| crystal | space group | theory | remark | largest spin moment on one atom [μB] | experiment |
|---|---|---|---|---|---|
| MgCo3V4O12 | Im-3 | HSE06 | doubtful: the run may have ended in a false, metastable or unconverged electronic or spin state | 1.088 | - |
| Gd2Mo2O7 | C2/m | PBEsol | - | 6.703 | Gd2Mo2O7 (pyrochlore, Fd-3m): ordered moment = 5.7 μB (for Gd, saturation value, neutron diffraction) |